DFT results

With r2SCAN+rVV10, we obtain for 1T-Te2Ti (P-3m1, no. 164) a bare intraband plasma frequency ħω_p of 2.76 eV, a minimum unscreened plasma energy over polarizations of 1.92 eV, a lowest-energy plasmon of 17.63 eV, a fraction of incident sunlight absorbed by an opaque specimen of 55 %, a VLT (10 nm film) of 44 % and a hyperbolic window width of 0.00 eV.
Calculations on Ca4CuPt3 (Pmm2, no. 25) with r²SCAN yield a bare intraband plasma frequency ħω_p of 3.51 eV, a minimum unscreened plasma energy over polarizations of 2.64 eV, a lowest-energy plasmon of 7.36 eV, a fraction of incident sunlight absorbed by an opaque specimen of 50 %, a VLT (10 nm film) of 31 % and a hyperbolic window width of 0.00 eV.
With r²SCAN, we obtain for Co3NiRh4 (I4/mmm) a bare intraband plasma frequency ħω_p of 6.87 eV, a minimum unscreened plasma energy over polarizations of 6.48 eV, a localised surface plasmon Q factor (−ε1/ε2) for 633 nm light of 0.43, a fraction of incident sunlight absorbed by an opaque specimen of 28 %, a VLT (10 nm film) of 15 % and a hyperbolic window width of 0.00 eV.
With r²SCAN, we obtain for Mo2VW (P4/mmm, no. 123) a bare intraband plasma frequency ħω_p of 7.40 eV, a lowest-energy plasmon of 11.24 eV, a localised surface plasmon Q factor (−ε1/ε2) for 633 nm light of 0.07, a fraction of incident sunlight absorbed by an opaque specimen of 35 %, a VLT (10 nm film) of 17 % and a hyperbolic window width of 0.00 eV.